DFT results

According to SevenNet-0+D3(BJ) (machine-learned potential), Cs2Ca2H2Cl3F (Cmme) has an E_f of -1.97 eV per atom.